Calculated properties

Compound, Space group, Case, Theory, Remark, Ionisation energy [eV]
Ga2BiSbO8, "Cmmm, orthorhombic", "(010) surface plane, d_slab = 10.0 Å", PBEsol, -, 7.59
SnGeSeTe, Pm, "sheet, 1 layer", r2SCAN+rVV10, doubtful, 4.13
LaNiSb, "P63/mmc, hexagonal", "(11-20) surface plane, d_slab = 8.7 Å", HSE06, doubtful: this k-mesh is coarse for a metal, 4.00
alpha-MgCl2, R-3m, "sheet, 2 layers", HLE16, -, 10.11
RbScO2, -, "thin (110)-oriented layer, ≈10-Å-thick layer, indices in the ordered crystal's lattice basis", HSE06, -, 5.17
Pb2SnS3, -, "(100) film, about 8 Å thick ({110} on the underlying cubic axes), with Cd for the outermost Pb", HSE06, -, 5.35
CsLiCu2Br4, I222, "(001) surface, 13.5 Å film", HISS+SOC, -, 6.90
Sr3SSe2, "Immm, orthorhombic", "(010) surface plane, d_slab = 6.1 Å", HSE06, -, 5.09
CaTlBr3, "P21/m, monoclinic", "2D form, N = 2 layers", HISS+SOC, -, 7.26
CeCoGeH, "P4/nmm, tetragonal", "(101) surface plane, d_slab = 10.4 Å", HSE06, -, 3.96
BaNiGe, "Cmce, orthorhombic", "(001) surface plane, d_slab = 3.9 Å", PBEsol, -, 4.22
SrTe2, "I4/mcm, tetragonal", "(100) surface plane, d_slab = 13.8 Å", N12-SX, -, 4.80